First-principles data

| Formula | Symmetry | measured | Functional | Remark | Result |
|---|---|---|---|---|---|
| CsCl-type AgYb | - | - | isotropic Eliashberg theory in PBEsol | - | isotropic Migdal–Eliashberg critical temperature 0.0 K |
| VSiAs | P4/nmm | - | r2SCAN meta-GGA | - | total magnetic moment per atom 0.0 μB/atom |
| LiNbO3-type lithium tantalate | - | - | r2SCAN meta-GGA | - | maximum phonon frequency ω<sub>max</sub> at the Gamma point (no NAC) 917 cm^-1; absolute Raman efficiency of the dominant line in the 120–400 cm⁻¹ window 399.2 10⁻⁹ per cm and steradian; total Raman scattering efficiency in the 120–400 cm⁻¹ range (excluding LO modes) 1393.8 10⁻⁹ per cm and steradian; peak area of the strongest Raman mode in the 120–400 cm⁻¹ region normalized to the area of the entire spectrum 18 % |
| CsSbSCl<sub>2</sub> | Cm | - | r2SCAN meta-GGA | - | minimum direct band gap in r2SCAN (starting point of the model) 0.72 eV |
| NaAuSe | Cmcm | - | r2SCAN meta-GGA | - | V/N 25 Å³ per atom |
| tin(II) iodide | Pnma | SnI2 (C2/m): band gap = 2.4 eV | HSE06 hybrid DFT | - | calculated VBM–CBM gap 2.7 eV |
| In<sub>2</sub>Mn<sub>2</sub>O<sub>7</sub> | Fd-3m | - | r2SCAN meta-GGA | - | calculated minimum vertical gap between the valence and conduction bands 1.96 eV |
| MoK<sub>2</sub>O<sub>3</sub>F<sub>2</sub> | Pna2<sub>1</sub> | - | r2SCAN meta-GGA | without LO-TO splitting | highest Γ-point phonon frequency 937 cm^-1 |